clean GaAs(110) surface under −1.5% in-plane strain, reaction AsH3(g) → AsH2* + H* (dissociative adsorption; AsH2 goes to the Ga atom and H to the As atom) at two bonded surface atoms (bare Ga and bare As), 1.31 nm² cell / transition-state theory on r²SCAN+rVV10 (remark: this method missed its lab check on barriers) / log10 r (r in s⁻¹ per free site), from the gas phase at 1 Torr and 400 °C -1.5 / log10 r (r in s⁻¹ per free site), from the gas phase at 1 Torr and 550 °C -0.6 / log10 r (r in s⁻¹ per free site), from the gas phase at 1 Torr and 700 °C 0.0 / common logarithm of the rate constant in s⁻¹ for the adsorbed reactant to cross the barrier at 400 °C 4.4 / common logarithm of the rate constant in s⁻¹ for the adsorbed reactant to cross the barrier at 550 °C 5.9 / common logarithm of the rate constant in s⁻¹ for the adsorbed reactant to cross the barrier at 700 °C 7.0
CH3CH(CH3)NCHCH3 adsorbed on the Al-terminated Ni2Al3(10-11) surface / RPBE//rev-vdW-DF2 (remark: the same calculation in rev-vdW-DF2 missed its lab check) / adsorption energy, with more negative values meaning stronger binding -1.06 eV / energy of formation from CH4(g), NH3(g) and H2(g) 4.18 eV
gaseous MgCl(NHtBu), name: (tert-butylamido)chloromagnesium / binary-encounter-Bethe (BEB) theory on G0W0 levels//ωB97X-D3(BJ) (remark: not checked against measurements) / total electron ionization cross section at 70 eV 20.4 Å² / total electron ionization cross section at 100 eV 19.6 Å² / total electron ionization cross section at 200 eV 15.2 Å² / total electron ionization cross section at 500 eV 8.76 Å² / total electron ionization cross section at 1000 eV 5.26 Å²
wet-etch reaction in which aqueous NH2O⁻ breaks the Si-Si bond of silicon modeled as a SiH2(OH)-SiH3 cluster, 3 further explicit waters, etchant at 1 mol/L, associative path / ωB97M-V/SMD//B3LYP-D4 (remark: this method missed its lab check) / ΔE_elec of the reactant complex vs. separated reactants -77.5 kJ/mol / electronic energy of the first transition state (Si-O bond formation) relative to the separated reactants -55.0 kJ/mol / electronic energy change from the separated reactants to the first intermediate (adduct) -75.9 kJ/mol / ΔE_el(TS2, Si–Si cleavage) vs. separated reactants -45.1 kJ/mol / E_el(INT2, bond cleaved, new group on the center) − E_el(separated reactants) -66.9 kJ/mol / ΔE(TS3, H transfer) relative to isolated reactants -51.8 kJ/mol
TS3 for Si–O cleavage by HF in the SiO2 cluster model SiF3-OSiH3 in aqueous solution, 6 further explicit waters, etchant at 1 mol/L, associative path; at this point: H transfer / ωB97M-V/SMD//B3LYP-D4 / Wiberg index of the scissile Si–O bond to the leaving group 0.45 / intrinsic atomic orbital (IAO) charge on the Si center 1.98 e / partial charge on the leaving oxygen from intrinsic atomic orbital analysis -0.90 e
amorphous In-Ga-Zn oxide (In:Ga:Zn = 1:3:6), Zn atom (bonded to 4 O; 3.50 Å from the defect) at an O vacancy (charge +2; the missing O was bonded to 4 Zn; nearest metals Zn at 2.1 Å, Zn at 2.6 Å, Zn at 2.8 Å, Zn at 2.9 Å and Ga at 3.5 Å) / r²SCAN (remark: such values missed their lab check; a learned potential made the glass; the sign means little, as η is near 1) / C_Q(⁶⁷Zn) -13.7 MHz / EFG asymmetry parameter η 0.94
the aqueous cleavage of the Si-N bond of Si(NH2)3-N(SiH3)2 (a cluster model of silicon nitride) by HF with H3PO4, 3 further explicit waters, etchant at 1 mol/L, its parts already together, associative path / ωB97M-V/SMD//B3LYP-D4 (remark: this method missed its lab check) / relative electronic energy of TS3 (Si-O bond formation with one H transfer) vs. separated reactants -145.4 kJ/mol
amorphous indium gallium zinc oxide with an atomic ratio of In:Ga:Zn = 1:2:1, O atom (neighbours Ga at 1.84 Å (which has 4 O), Zn at 1.88 Å (4 O), Zn at 1.94 Å (3 O); 2.67 Å from the defect) at an O vacancy holding one H (charge -1; as H on metal; the missing O was bonded to 2 In and 1 Ga; nearest metals Zn at 1.6 Å, Ga at 1.7 Å, In at 2.3 Å, In at 2.5 Å and In at 3.7 Å) / r²SCAN (remark: such values missed their lab check; a learned potential made the glass; metals trap two of the electrons, and in HSE06 such forms are almost never as stable as charge +1) / ¹⁷O quadrupolar coupling constant C_Q -4.99 MHz / EFG asymmetry parameter η 0.86
ordered ZnSe0.25S0.75 [P-43m], W at an interstitial site (W_i), an ordered alloy / HSE / nearest-neighbor W-S distance (charge state +3) 2.57 Å / nearest-neighbor W-S distance (charge state +2) 2.60 Å / nearest-neighbor W-Zn distance (charge state +1) 2.60 Å / nearest-neighbor W-S distance (charge state 0) 2.36 Å / nearest-neighbor W-S distance (charge state -1) 2.42 Å
C on Si's site with added H near the SiO2/4H-SiC(11-20) interface, 0.9 Å into the 4H-SiC from interface 1 / HSE (remark: one site in one model; not checked against measurements) / passivation energy (negative if exothermic) relative to molecular H2, for E_F at the 4H-SiC mid-gap -0.31 eV
gaseous SbO(OH), name: hydroxooxoantimony / G0W0@ωB97X-D3(BJ)//ωB97X-D3(BJ) (remark: not checked against measurements) / ionisation energy of occupied level 8, counted from the highest, degenerate levels grouped 27.8 eV / ionisation energy of occupied level 9, counted from the highest, degenerate levels grouped 31.0 eV
bare Cu2O(111) surface, C atom (in C5H8N2; bonded to 3 H and N; one of 2 alike) of reacted 1,3-dimethylimidazol-2-ylidene (turned into C5H8N2O (with O from the slab, with no bond to the surface)), coverage 0.81 per nm² / r²SCAN+rVV10 (remark: another termination may be more stable; the surface is metastable, as it has a lower form; includes a rearrangement of the slab; other products may be lower) / C-H bond distance 1.09 Å / C-N bond distance 1.45 Å / height relative to the topmost heavy atom of the surface before adsorption 2.2 Å
N absorbed interstitially just beneath the TiSi(210) surface with Si/Ti termination, axes b < c < a, 1.0 N atoms/nm², most stable site up to 2.15 Å deep / RPBE on rescaled rev-vdW-DF2 geometries (remark: the same calculation in rev-vdW-DF2 missed its lab check on pure metals) / solution energy of nitrogen with respect to gaseous NH3 less 3/2 H2 (exothermic negative) 0.73 eV / energy difference ΔE with respect to N at the surface adsorption site 0.71 eV
interstitial F near the a-SiO2/a-InGaZnO4 interface, 1.7 Å into the amorphous InGaZnO4 from interface 2, bonded to 1 Ga + 1 Zn at charge +1, bonded to 1 In + 1 Zn at charge -1, Fermi level at the VBM of amorphous InGaZnO4, against F2 molecules / HSE (remark: one site in one model; includes a wider rearrangement of the stack; the defect moves or rebonds away from this site; not checked against measurements) / formation energy (q = +1) -2.02 eV
bare AlN(10-10) surface, ordered monolayer of the sulfonic acid C10H5F17O3S (R-SO3H → RSO3* + H*, R = 1H,1H,2H,2H-perfluorodecyl, H* on a surface anion), 2.16 molecules per nm², 1 per cell / rev-vdW-DF2 / n(gauche) for the tail bonds 1 per cell / average number of bonds anchoring the adsorbate to the surface 2 per molecule / average adsorbate–substrate bond length d(O–Al) 1.88 Å
hafnon (HfSiO4), F atom occupying an O lattice site next to a Ti atom occupying a Hf lattice site (F_O–Ti_Hf), charge -1, spin 1, about Cs symmetry, nucleus: O with 1 Si at 1.60 Å, 1 Ti at 2.11 Å and 1 Hf at 2.13 Å, 2.11 Å from the atom with the most spin / DD-PBE0 on HSE06 geometries / ¹⁷O isotropic hyperfine coupling constant 5.14 MHz / anisotropic part b of the ¹⁷O hyperfine interaction (A∥ = a_iso + 2b) -0.19 MHz / ¹⁷O quadrupolar coupling constant C_Q -2.63 MHz / integrated spin magnetization in the atom's Voronoi volume 0.041 electrons
polar α-In2Se3-type monolayer Ga2Se3 carrying a GaSe-type InTe monolayer on top, √3×√3 on 2×2 cells, rotated by 30°, the polar layer strained to fit, the polar layer's dipole towards GaSe-type InTe, which lies on its fourfold side / HSE06 on r²SCAN+rVV10 geometries (remark: not checked against measurements) / valence band offset (GaSe-type InTe's edge minus the polar layer's) -0.645 eV / valence band edge of GaSe-type InTe relative to the vacuum below the polar layer -7.143 eV / conduction band offset (GaSe-type InTe's edge minus the polar layer's) -0.298 eV / conduction band edge of GaSe-type InTe relative to the vacuum below the polar layer -4.968 eV
Cu [Fm-3m], Ag-P complex formed by replacing two Cu atoms with one Ag and one P, 108-site supercell, 4.38 Å apart, on lattice sites 4.37 Å apart, sharing 2 host neighbours / PBEsol on rescaled r²SCAN geometries (remark: the same calculation in r2SCAN missed its lab check on indium's pairs in Cu and Ag) / binding energy (positive for attraction) 0.003 eV
amorphous In-Zn oxide (In:Zn = 1:1), interstitial H (charge 0; as H on metal; nearest metals Zn at 1.7 Å, In at 2.1 Å, Zn at 2.4 Å, Zn at 2.9 Å and In at 3.0 Å) / HSE (remark: not checked against measurements; a learned potential made the glass; the structure isn't a minimum in HSE06) / ΔE vs. mean of neighbouring charge states (positive if this form is never stable, hydride at -1 only) 2.13 eV
1T-HfS2, Ti atom occupying a Hf lattice site (Ti_Hf) / DD-RSH-CAM (remark: this method missed its lab check on levels) / no-phonon line energy for hole trapping by the defect in charge state -1 1.39 eV / reorganisation energy λ for hole capture by a centre of charge -1 0.48 eV / avg. phonon energy (h⁺ capture at q = -1) 36 meV / Huang–Rhys factor (lower bound) for hole capture in the -1 charge state 13.3 / classical activation energy for non-radiative capture of a hole by the defect with charge -1 0.43 eV / photoluminescence peak energy for radiative recombination of a valence-band hole with the defect in charge state -1 0.91 eV
amorphous indium-zinc oxide (2:1 In:Zn), O atom (neighbours Zn at 1.98 Å (which has 4 O), In at 2.10 Å (6 O), Zn at 2.11 Å (5 O), In at 2.15 Å (7 O)), defect-free, quenched sample 4 / r²SCAN (remark: not checked against measurements; a learned potential made the glass) / O 1s BE shift (initial state only) vs. mean O BE of the defect-free film -0.26 eV
(-111) HfF4 surface, ligand transfer F* + Si(CH3)4 → CH3* + SiF(CH3)3, which hands CH3 to a top Hf atom (originally bonded to 6 F), 1.78 nm² cell / transition-state theory on rev-vdW-DF2//r²SCAN+rVV10 (remark: r2SCAN+rVV10 missed its lab check on barriers) / lg(k/s⁻¹) at 150 °C, reactant already adsorbed -4.3 / lg(k/s⁻¹) at 250 °C, reactant already adsorbed -1.1 / lg(k/s⁻¹) at 350 °C, reactant already adsorbed 1.0
monoclinic Ga2O3, Be atom occupying a Ga lattice site next to a Be atom occupying a Ga lattice site (Be_Ga–Be_Ga), charge -1, spin 1/2, on the Ga site with 4 O at a mean 1.84 Å and the Ga site with 4 O at a mean 1.84 Å, about Cs symmetry, nucleus: Ga with 6 O at 1.92 to 2.12 Å, 2.12 Å from the atom with the most spin / DD-PBE0 on HSE06 geometries (remark: the sign means little, as η is near 1) / C_Q(⁶⁹Ga) 17.5 MHz
gaseous Ta(NtBu)H, name: (tert-butylimido)hydridotantalum / G0W0@ωB97X-D3(BJ)//ωB97X-D3(BJ) (remark: not checked against measurements; a ground state's spin is unsure; spin-contaminated; lacks the spin-orbit correction) / ionisation energy of occupied level 1, counted from the highest, degenerate levels grouped 6.8 eV / ionisation energy of occupied level 2, counted from the highest, degenerate levels grouped 9.6 eV / ionisation energy of occupied level 3, counted from the highest, degenerate levels grouped 11.1 eV / ionisation energy of occupied level 4, counted from the highest, degenerate levels grouped 12.2 eV / ionisation energy of occupied level 5, counted from the highest, degenerate levels grouped 12.5 eV / ionisation energy of occupied level 6, counted from the highest, degenerate levels grouped 13.1 eV